Task: estimate the SevenNet-l3i5 (machine-learned potential) result for Pt2NiGa in I4/mmm.
Answer: elastic constant C44 72.38 GPa, Poisson's ratio (Hill average) 0.381, longitudinal speed of sound in a polycrystal 4.191 km/s, transverse speed of sound in a polycrystal 1.838 km/s and elastic Debye temperature 254.6 K

Task: estimate the DFT (PBEsol) result for L21 FeCo2Ge.
Answer: elastic constant C44 122.8 GPa, largest spin moment on one atom 2.792 μB, Poisson's ratio (Hill average) 0.348, longitudinal speed of sound in a polycrystal 5.769 km/s, transverse speed of sound in a polycrystal 2.784 km/s and elastic Debye temperature 415.6 K

Task: estimate the DFT (PBEsol) result for MgYCuAs2 in P3m1.
Answer: elastic constant C44 38.36 GPa, highest zone-centre vibration of the computed cell 319.5 cm⁻¹, Poisson's ratio (Hill average) 0.264, longitudinal speed of sound in a polycrystal 4.966 km/s, transverse speed of sound in a polycrystal 2.814 km/s and elastic Debye temperature 342.7 K

Q: What does SevenNet-0 (machine-learned potential) give for NiIn2 in I4/mcm?
A: The elastic constant C44 is 13.92 GPa, the highest zone-centre vibration of the computed cell is 182.8 cm⁻¹, the Poisson's ratio (Hill average) is 0.401, the longitudinal speed of sound in a polycrystal is 3.563 km/s, the transverse speed of sound in a polycrystal is 1.448 km/s and the elastic Debye temperature is 181.2 K.

Task: estimate the PET-OMat-S (machine-learned potential) result for GdInAl2 in P4/mmm.
Answer: elastic constant C44 51.01 GPa, highest zone-centre vibration of the computed cell 240.9 cm⁻¹, Poisson's ratio (Hill average) 0.214, longitudinal speed of sound in a polycrystal 4.594 km/s, transverse speed of sound in a polycrystal 2.769 km/s and elastic Debye temperature 327.1 K

Task: estimate the PET-OMAD-S (machine-learned potential) result for CdZn5Se3S3 in R3 (superlattice with 1/1 periodicity).
Answer: elastic constant C44 23.41 GPa, highest zone-centre vibration of the computed cell 294.1 cm⁻¹, Poisson's ratio (Hill average) 0.317, longitudinal speed of sound in a polycrystal 4.538 km/s, transverse speed of sound in a polycrystal 2.350 km/s and elastic Debye temperature 281.1 K

Q: What does SevenNet-0 (machine-learned potential) give for ZrTaV2GeSi in P4mm (superlattice with 1/1 periodicity)?
A: The elastic constant C44 is 63.31 GPa, the highest zone-centre vibration of the computed cell is 357.5 cm⁻¹ and the Poisson's ratio (Hill average) is 0.389.

Task: estimate the PET-OMat-S (machine-learned potential) result for NiAu2Zn in P4/mmm.
Answer: elastic constant C44 61.27 GPa, Poisson's ratio (Hill average) 0.370, longitudinal speed of sound in a polycrystal 3.692 km/s, transverse speed of sound in a polycrystal 1.675 km/s and elastic Debye temperature 227.6 K

Q: What does SevenNet-0 (machine-learned potential) give for Er2BiSe in R-3m?
A: The elastic constant C44 is 42.40 GPa, the highest zone-centre vibration of the computed cell is 151.8 cm⁻¹, the Poisson's ratio (Hill average) is 0.361, the longitudinal speed of sound in a polycrystal is 3.338 km/s, the transverse speed of sound in a polycrystal is 1.558 km/s and the elastic Debye temperature is 174.4 K.

Q: What does MACE-MPA-0 (machine-learned potential) give for Sc2Os3Co in R-3m?
A: The elastic constant C44 is 74.76 GPa, the highest zone-centre vibration of the computed cell is 264.9 cm⁻¹, the Poisson's ratio (Hill average) is 0.327, the longitudinal speed of sound in a polycrystal is 5.191 km/s, the transverse speed of sound in a polycrystal is 2.631 km/s and the elastic Debye temperature is 348.1 K.

Q: What does EAM (force field) give for WFePt2 in P4/mmm?
A: The elastic constant C44 is 69.60 GPa, the Poisson's ratio (Hill average) is 0.383, the longitudinal speed of sound in a polycrystal is 3.847 km/s, the transverse speed of sound in a polycrystal is 1.676 km/s and the elastic Debye temperature is 230.2 K.

Task: estimate the PET-OMat-S (machine-learned potential) result for Co2CuAl2 in I4mm.
Answer: elastic constant C44 126.7 GPa, highest zone-centre vibration of the computed cell 357.9 cm⁻¹, Poisson's ratio (Hill average) 0.274, longitudinal speed of sound in a polycrystal 6.483 km/s, transverse speed of sound in a polycrystal 3.619 km/s and elastic Debye temperature 526.9 K

Task: estimate the MACE-MPA-0 (machine-learned potential) result for Co6NiPt in P4/mmm (superlattice with 1/1 periodicity).
Answer: elastic constant C44 134.3 GPa, Poisson's ratio (Hill average) 0.279, longitudinal speed of sound in a polycrystal 5.678 km/s, transverse speed of sound in a polycrystal 3.145 km/s and elastic Debye temperature 459.9 K

Task: estimate the SevenNet-l3i5 (machine-learned potential) result for Sc2AuCd in P4/mmm.
Answer: elastic constant C44 30.54 GPa, highest zone-centre vibration of the computed cell 208.8 cm⁻¹, Poisson's ratio (Hill average) 0.370, longitudinal speed of sound in a polycrystal 3.641 km/s, transverse speed of sound in a polycrystal 1.652 km/s and elastic Debye temperature 199.5 K

Q: What does PET-MAD-S 1.6 (machine-learned potential) give for LaZnSi in I4_1md?
A: The elastic constant C44 is 34.01 GPa, the Poisson's ratio (Hill average) is 0.257, the longitudinal speed of sound in a polycrystal is 4.326 km/s, the transverse speed of sound in a polycrystal is 2.475 km/s and the elastic Debye temperature is 289.6 K.